crystal & symmetry & functional & electronic contribution to the dielectric constant from r2SCAN & observed \\
\hline
stannite Cu$_2$ZnSiTe$_4$ & I$\bar{4}$2m & r²SCAN & 10.83 & - \\
CdGa$_4$Sb$_4$Se & Cm & r²SCAN & 13.27 & - \\
Ba$_3$ScBi$_3$ & Cmce & r²SCAN & 9.19 & - \\
BaGa2O3S & Imm2 & r²SCAN & 3.76 & - \\
ZnMoTeO6 & P21212 & r²SCAN & 4.51 & - \\
wurtzite-derived Zn$_3$MoN$_4$ & - & r²SCAN & 7.04 & - \\
CNSF5 & Pnma & r²SCAN & 2.01 & - \\
stannite Cu$_2$CdGeS$_4$ & - & r²SCAN & 8.18 & - \\
MgAl$_2$Se$_4$ & R$\bar{3}$m & r²SCAN & 5.39 & - \\
Mg$_2$ZnS$_3$ & Cmc2$_1$ & r²SCAN & 4.23 & - \\
TlAgSe & Pnma & r²SCAN & 13.48 & - \\
Zn3O(SO4)2 & P21/m & r²SCAN & 2.81 & - \\
SnTeS & P21/c & r²SCAN & 7.59 & - \\
LiMgN & Pnma & r²SCAN & 4.57 & - \\
chalcopyrite AgGaTe$_2$ & - & r²SCAN & 9.99 & electronic permittivity 11 (along c, 300 K) \\
Na3Sr3Bi2P & P-62m & r²SCAN & 8.30 & - \\
ZnInAsTe & R3m & r²SCAN & 10.36 & - \\
La$_3$BiSe$_6$ & Pnnm & r²SCAN & 9.47 & - \\
Mg$_5$Te$_4$S & I$\bar{4}$ & r²SCAN & 4.83 & - \\
Mg$_2$CdZn$_2$Se$_5$ & Imm2 & r²SCAN & 5.43 & - \\
La20Ag3AuS32 & I-4 & r²SCAN & 7.53 & - \\
ZnHfF$_6$ & R$\bar{3}$ & r²SCAN & 2.30 & - \\
half-Heusler ThNiSn & - & r²SCAN & 25.58 & - \\
CsHf$_2$(AsO$_4$)$_3$ & R$\bar{3}$c & r²SCAN & 3.05 & - \\